First-principles data

We ran HSE06 on NaLa2TaO6 (space group P21/c) (+2.25% shear strain between [010] and [100]) and found that its mean nearest-neighbor separation is 2.096 angstrom, its shortest bond length from Na to its first coordination sphere is 2.299 angstrom and its longest Na bond length in the first coordination shell is 2.425 angstrom.
We ran r²SCAN on tetragonal SnZnAs₂ (space group I4̄2d) (on the lattice of ZnSnP2) and found that its mean nearest-neighbor separation is 2.408 angstrom and its ⟨d⟩ from the As site to its 4 NNs is 2.452 angstrom.
We ran HSE06+D3 on Pb2CdI6 (space group P-31m) (-2.25% biaxial strain in the (0001) plane, other dimensions held) and found that its mean nearest-neighbor separation is 3.058 angstrom, its shortest bond length from Pb to its first coordination sphere is 3.207 angstrom and its longest Pb bond length in the first coordination shell is 3.207 angstrom.
We ran rVV10 on trigonal VHfSe₃Te (space group P3m1) (on the lattice of HfSnSe3Te) and found that its mean nearest-neighbor separation is 2.709 angstrom and its ⟨d⟩ from the V site to its 6 NNs is 2.634 angstrom.
When trigonal MoZrSe₃Te (space group P3m1) (+4.5% shear strain between [1-100] and [0001]) is calculated with r²SCAN+rVV10, the mean nearest-neighbor separation is 2.646 angstrom, the shortest bond length from Zr to its first coordination sphere is 2.664 angstrom and the longest Zr bond length in the first coordination shell is 2.687 angstrom.
When CuAu-ordered GaAlN2 (space group P-4m2) (+1.12% shear strain between [100] and [001]) is calculated with r²SCAN, the mean nearest-neighbor separation is 1.903 angstrom, the shortest bond length from Al to its first coordination sphere is 1.887 angstrom and the longest Al bond length in the first coordination shell is 1.896 angstrom.
We ran r²SCAN on rhombohedral Au₂Pt₃ (space group R3̄m) (+3% shear strain between [11-20] and [0001]) and found that its mean nearest-neighbor separation is 2.797 angstrom, its shortest bond length from Pt to its first coordination sphere is 2.776 angstrom and its longest Pt bond length in the first coordination shell is 2.915 angstrom.
We ran r²SCAN on LiSrAs (space group P4/nmm) (on the lattice of LiSrP) and found that its mean nearest-neighbor separation is 2.791 angstrom and its ⟨d⟩ from the As site to its 4 NNs is 2.638 angstrom.
When B3 AlSb (+2% uniaxial strain along [110], other dimensions held) is calculated with r²SCAN, the mean nearest-neighbor separation is 2.688 angstrom, the shortest bond length from Al to its first coordination sphere is 2.688 angstrom and the longest Al bond length in the first coordination shell is 2.704 angstrom.
We ran HSE06 on monoclinic Be₂Si₂P₃Sb (space group C2) (on the lattice of Be2Si2P3As) and found that its mean nearest-neighbor separation is 2.171 angstrom and its ⟨d⟩ from the Sb site to its 4 NNs is 2.403 angstrom.
We ran HSE06 on rhombohedral Au₃Na₂KP₂ (space group R3̄m) (+3% shear strain between [1-100] and [0001]) and found that its mean nearest-neighbor separation is 2.667 angstrom, its shortest bond length from K to its first coordination sphere is 3.523 angstrom and its longest K bond length in the first coordination shell is 3.753 angstrom.
When tetragonal PtK₂Br₄ (space group P4/mmm) (on the lattice of K2PtCl4) is calculated with r²SCAN, the mean nearest-neighbor separation is 2.664 angstrom and the mean distance between the Br site and its first-shell neighbors is 2.438 angstrom.
When chalcopyrite MgSiAs₂ (+3% biaxial strain in the (001) plane, other dimensions held) is calculated with HSE06, the mean nearest-neighbor separation is 2.470 angstrom, the shortest bond length from Mg to its first coordination sphere is 2.692 angstrom and the longest Mg bond length in the first coordination shell is 2.692 angstrom.
When HfNb5 (space group Cmmm) (on the lattice of TaNb5) is calculated with PBEsol, the mean nearest-neighbor separation is 2.804 angstrom and the ⟨d⟩ from the Hf site to its 8 NNs is 2.868 angstrom.
We ran r²SCAN on tetragonal ZrTiGe (space group P4/nmm) (on the lattice of TiVGe) and found that its mean nearest-neighbor separation is 2.459 angstrom and its ⟨d⟩ from the Zr site to its 8 NNs is 2.625 angstrom.
When InAu2Sb (space group R-3m) (+2.4% uniaxial strain along [1-100], other dimensions held) is calculated with r²SCAN, the mean nearest-neighbor separation is 2.859 angstrom, the shortest bond length from Sb to its first coordination sphere is 2.862 angstrom and the longest Sb bond length in the first coordination shell is 2.891 angstrom.
We ran r²SCAN on AlB2-type MnB₂ (space group P6/mmm) (+2.25% shear strain between [0001] and [11-20]) and found that its mean nearest-neighbor separation is 1.916 angstrom, its shortest bond length from Mn to its first coordination sphere is 2.278 angstrom and its longest Mn bond length in the first coordination shell is 2.322 angstrom.
We ran r²SCAN on tetragonal TaAs (space group I4₁md) (+1.5% shear strain between [001] and [110]) and found that its mean nearest-neighbor separation is 2.604 angstrom, its shortest bond length from Ta to its first coordination sphere is 2.604 angstrom and its longest Ta bond length in the first coordination shell is 2.622 angstrom.
We ran r²SCAN on rhombohedral Zn₅S₂Se₂Te (space group R3m) (+3% biaxial strain in the (10-10) plane, other dimensions held) and found that its mean nearest-neighbor separation is 2.443 angstrom, its shortest bond length from Zn to its first coordination sphere is 2.370 angstrom and its longest Zn bond length in the first coordination shell is 2.709 angstrom.
We ran PBEsol on rhombohedral RuMoCr₂ (space group R3̄m) (on the lattice of Cr2MoFe) and found that its mean nearest-neighbor separation is 2.494 angstrom and its ⟨d⟩ from the Ru site to its 8 NNs is 2.509 angstrom.
When Pb2GeTe2F2 (space group P-4m2) (on the lattice of Ba2GeTe2F2) is calculated with HSE06, the mean nearest-neighbor separation is 2.786 angstrom and the ⟨d⟩ from the Pb site to its 4 NNs is 2.648 angstrom.
We ran r²SCAN on tetragonal NiRu₂ (space group I4/mmm) (on the lattice of Ru2Pt) and found that its mean nearest-neighbor separation is 2.664 angstrom and its ⟨d⟩ from the Ni site to its 12 NNs is 2.737 angstrom.
We ran r²SCAN on monoclinic HgCdTeSe (space group Cm) (on the lattice of MgHgTeSe) and found that its mean nearest-neighbor separation is 2.676 angstrom and its ⟨d⟩ from the Cd site to its 4 NNs is 2.702 angstrom.
We ran HSE06 on monoclinic Pb₂Cd₂SeS₃ (space group C2) (on the lattice of Cd2Hg2SeS3) and found that its mean nearest-neighbor separation is 2.534 angstrom and its ⟨d⟩ from the Pb site to its 4 NNs is 2.803 angstrom.